Simulation summary

compound & space group & case & functional & remark & result \\
\hline
Sc2AlGaO6 & R3 & -1.2% biaxial strain in the (0001) plane & PBE & - & strain energy 4.219 meV/atom; average in-plane stress (σxx + σyy)/2 (tensile > 0) -5.110 GPa \\
14H-silicon carbide & - & +3% isotropic strain within the (0001) plane & Tersoff (force field) & - & strain energy 32.16 meV/atom; average in-plane stress (σxx + σyy)/2 (tensile > 0) 16.07 GPa \\
Sr3MgNb2O9 (strontium magnesium niobate) & P-3m1, #164 & under uniaxial strain of -0.5% in the [11-20] direction & PBE & - & strain energy 0.206 meV/atom; σ (uniaxial, tension positive) -1.033 GPa \\
MgO4SnZn & Imma, #74 & +2.4% isotropic strain within the (001) plane & PBEsol & - & strain energy 5.309 meV/atom; average in-plane stress (σxx + σyy)/2 (tensile > 0) 3.090 GPa \\
LuO7ScSi2 & C2, #5 & +1.6% (010) biaxial strain, out-of-plane dimension fixed & PBE & - & strain energy 6.932 meV/atom; average in-plane stress (σxx + σyy)/2 (tensile > 0) 5.468 GPa \\
orthorhombic perovskite BTO & - & +1% (001) biaxial strain, out-of-plane dimension fixed & PET-OMAD-S (machine-learned potential) & - & strain energy 2.744 meV/atom; average in-plane stress (σxx + σyy)/2 (tensile > 0) 3.342 GPa \\
MgGeN2 & R3m & +1.5% biaxial strain in the (0001) plane & PBEsol & - & strain energy 5.195 meV/atom; average in-plane stress (σxx + σyy)/2 (tensile > 0) 4.658 GPa \\
ordered Mg0.75Zn0.25O & Pm-3m, #221 & under uniaxial strain of +1% in the [110] direction & PBE & - & strain energy 0.710 meV/atom; σ (uniaxial, tension positive) 2.557 GPa \\
B2 MnV & - & [001], [110] shear strain component = +5.4% & SevenNet-0 (machine-learned potential) & - & strain energy -1.041 meV/atom; shear stress -0.517 GPa \\
Mg7PbSe6Te2 & Amm2 & +2.4% uniaxial strain along [001], other dimensions held & PET-MAD-S 1.6 (machine-learned potential) & - & strain energy 2.928 meV/atom; σ (uniaxial, tension positive) 1.293 GPa \\
CoRu & R-3m, #166 & [11-20], [0001] shear strain component = +1.12% & MACE-MPA-0 (machine-learned potential) & not the ground state & strain energy 0.665 meV/atom; shear stress 1.507 GPa \\
Bi2FeO6Ru & R3, #146 & -2.4% isotropic strain within the (0001) plane & MACE-MPA-0 (machine-learned potential) & not the ground state & strain energy 9.765 meV/atom; average in-plane stress (σxx + σyy)/2 (tensile > 0) -5.016 GPa \\
ordered Si0.5Ge0.5 & P3m1, #156 & [1-100], [0001] shear strain component = +2.25% & LDA & - & strain energy 1.601 meV/atom; shear stress 1.087 GPa \\
C5Ta4Zr & C2/m, #12 & +2.4% (001) biaxial strain, out-of-plane dimension fixed & PET-MAD-S 1.6 (machine-learned potential) & - & strain energy 24.62 meV/atom; average in-plane stress (σxx + σyy)/2 (tensile > 0) 13.45 GPa \\
SSeTi & - & 2D sheet, biaxial in-plane strain ε = +3% & LDA & - & strain energy 13.35 meV/atom; mean in-plane stress (σxx + σyy)/2 (negative in compression) 2.291 N/m \\
P2Ru2Y & I4/mmm, #139 & ε = +2% along [001], all other strain components zero & PET-OMat-S (machine-learned potential) & - & strain energy 4.168 meV/atom; σ (uniaxial, tension positive) 3.762 GPa \\
Ga2InO6Sc & R3, #146 & +0.75% isotropic strain within the (0001) plane & PBEsol & - & strain energy 1.194 meV/atom; average in-plane stress (σxx + σyy)/2 (tensile > 0) 2.841 GPa \\
Ge2SiN4 & P21/m & +3% uniaxial strain along [001], other dimensions held & PET-MAD-S 1.6 (machine-learned potential) & - & strain energy 10.84 meV/atom; σ (uniaxial, tension positive) 9.867 GPa \\
Ta2O5 (tantala) & Pmmn, #59 & under uniaxial strain of -1.5% in the [010] direction & PET-OMAD-S (machine-learned potential) & doubtful & strain energy 2.407 meV/atom; σ (uniaxial, tension positive) -3.626 GPa \\
C6PbSi5 & P3m1, #156 & -3.6% (0001) biaxial strain, out-of-plane dimension fixed & PBE & - & strain energy 49.46 meV/atom; average in-plane stress (σxx + σyy)/2 (tensile > 0) -20.36 GPa \\
Fe2GeS2Se & Pc, #7 & under uniaxial strain of -1.6% in the [001] direction & PBEsol & - & strain energy 3.413 meV/atom; σ (uniaxial, tension positive) -4.840 GPa \\
TaTe4 (tantalum tetratelluride) & P4/mcc, #124 & -3.6% isotropic strain within the (001) plane & r2SCAN & doubtful & strain energy 27.25 meV/atom \\
GeMg2O6Ti & R3, #146 & under uniaxial strain of +0.5% in the [0001] direction & MACE-MPA-0+D3(BJ) (machine-learned potential) & - & strain energy 0.189 meV/atom; σ (uniaxial, tension positive) 1.178 GPa \\
ordered AlSe0.5S0.5 & P-6m2, #187 & +1.6% isotropic strain within the (0001) plane & r²SCAN+D4 & - & strain energy 4.822 meV/atom; average in-plane stress (σxx + σyy)/2 (tensile > 0) 2.050 GPa \\